First-principles data

According to rev-vdW-DF2, T-phase bismuth ferrite ((001) plane strained biaxially by -0.8%) has a (001) out-of-plane strain of 1.014 %.
According to r²SCAN, GeSc2Se2Te2 (space group I-4m2) ((001) plane strained biaxially by -1.2%) has a (001) out-of-plane strain of 0.365 %.
According to rev-vdW-DF2, MgPb3O4 (space group I4mm) (+0.75% biaxial strain in the (001) plane) has a (001) out-of-plane strain of -1.397 %.
According to r²SCAN, defect chalcopyrite HgGa2Se4 (space group I-4) (-1% biaxial strain in the (001) plane) has a (001) out-of-plane strain of 1.130 %.
According to GGA-PBE, Ba2ZrTiO6 (space group P4mm) (-2% biaxial strain in the (001) plane) has a (001) out-of-plane strain of 2.053 %.
At the GGA-PBE level, B2CoFe (space group I-4m2) ((001) plane strained biaxially by -2.25%) shows a (001) out-of-plane strain of 1.688 %.
At the LDA level, tetragonal indium sulfide ((001) plane strained biaxially by -0.5%) shows a (001) out-of-plane strain of 0.682 %.
At the GGA-PBE level, GeHfO8Si2 (space group I-4m2) ((001) plane strained biaxially by +0.8%) shows a (001) out-of-plane strain of -0.566 %.
At the r²SCAN level, C3Ta2V (space group I4/mmm) ((001) plane strained biaxially by +0.75%) shows a (001) out-of-plane strain of -0.309 %.
At the LDA level, Cs2RbTaO8 (space group I-42m) (+3% biaxial strain in the (001) plane) shows a (001) out-of-plane strain of -1.760 %.
According to GGA-PBEsol, Cu2TlSe2O10 (space group C2/m) (+1.5% biaxial strain in the (001) plane) (remark: doubtful) has a (001) out-of-plane strain of -1.667 %.
According to GGA-PBEsol, CePd2Si2 (space group I4/mmm) ((001) plane strained biaxially by -2.4%) has a (001) out-of-plane strain of 2.552 %.